First-principles data

crystal & space group & functional & density of states at the Fermi energy [per eV per atom] \\
\hline
Sr3ScSn2O9 (strontium scandium tin oxide) & P-3m1 & DFT-r2SCAN & 0.33 \\
Mg6Rh5Au & Cmmm & DFT-r2SCAN & 0.40 \\
Ti4P3 (titanium phosphide) & I-43d & DFT-r2SCAN & 0.62 \\
intermetallic Ca3LaPt8 & R3m & DFT-r2SCAN & 0.83 \\